Calculated properties

| Crystal | System | Method | Remark | Result |
|---|---|---|---|---|
| Al0.67Sc0.33N (wurtzite), La content 16.7% of cation sites | (0001) film, in-plane biaxial strain -1%, a single quasi-random Al24Sc16La8N48 configuration | HSE06 on r2SCAN+rVV10 geometries | this method missed its lab check | calculated band-gap energy (counting any defect levels) 3.3 eV |
| rock-salt-structured MgO with Mg-site Be substitution (2 in 16 f.u.) | SQS, no configurational averaging, zero stress, space group: Cm | GGA-PBEsol | not checked against measurements | calculated band-gap energy 4.5 eV |
| wz-GaN:Mg,Hf with 16.7% Mg and 16.7% Hf as percentages of all cation sites | (0001) film, in-plane biaxial strain -2%, a single quasi-random Ga32Mg8Hf8N48 configuration | HSE06 on r2SCAN+rVV10 geometries | this method missed its lab check | calculated band-gap energy (counting any defect levels) 2.9 eV |
| Ge-substituted Pca2₁ Hf0.5Zr0.5O2, 6.25% of cation sites | coherent with the (001) plane of the polar phase at -2% biaxial strain, in its own most stable orientation, one SQS supercell (Hf15Zr15Ge2O64) | HSE06 on r2SCAN+rVV10 geometries | not checked against measurements | calculated band-gap energy (counting any defect levels) 5.5 eV |
| HfO2 (polar orthorhombic, No. 29) doped with Lu and Ta on 12.5% and 12.5% of the cation sites respectively | unstressed, disorder represented by a single Hf24Lu4Ta4O64 quasirandom cell | r2SCAN+rVV10 | not checked against measurements | calculated band-gap energy (counting any defect levels) 4.0 eV |
| yttrium-doped ZrO2 in the polar Pca2_1 phase, Y on 6.25% of cation sites with compensating V_O on 1.56% of O sites | (001) layer under equibiaxial strain of -2%, one Zr30Y2O63 special quasi-random cell, domain-wall-free switching with interchange of spacer and polar sublayers | HSE06 on r2SCAN+rVV10 geometries | - | calculated band-gap energy (at the transition state) 5.1 eV |
| Hf0.5Zr0.5O2 (Pca2₁) | (011) film, in-plane biaxial strain -1%, a single quasi-random Hf16Zr16O64 configuration | GGA-PBEsol | not checked against measurements | calculated band-gap energy 4.0 eV |
| anatase-phase TiO2 in which 2 Ga and 1 W replace Ti atoms in a cell of 8 formula units | space group Cm, lowest-energy configuration sampled, fully relaxed at zero pressure | HSE06 on r2SCAN+rVV10 geometries | not checked against measurements | calculated band-gap energy 3.8 eV |